First-principles data

Task: estimate the HSE12s result for the (110) surface of MgAgP in F-43m, No. 216 (d_slab = 6.4 Å) (remark: doubtful: it includes the strain energy of another functional's geometry).
Answer: E_surf 0.75 J/m2

Task: estimate the PBEsol result for the (100) surface of In5GaP6 in C2, No. 5 (d_slab = 12.3 Å).
Answer: E_surf 0.70 J/m2